First-principles data

Task: estimate the transition-state theory on rev-vdW-DF2//r2SCAN+rVV10 (no better than guessing on published processes) result for the initial uptake of bis(ethylcyclopentadienyl)ruthenium after the inhibitor butylphosphonic acid (100 Pa; a full layer wherever it stays) on clean Ru(0001) vs. amorphous HfO2 with 6.7 OH/nm² (gas-phase precursor at a pressure of 10 Pa) (remark: this method missed its lab check on sticking probabilities; first steps on ideal surfaces, not a film's selectivity; one patch of a glass that a learned potential made; this approach missed its lab check on selectivity; uptake on HfO2 is rough; uptake on Ru(0001) may be too low).
Answer: log10 of the uptake rate on Ru(0001) over that on HfO2 (150 °C) -55.2 and log10 of the uptake rate on Ru(0001) over that on HfO2 (250 °C) -44.6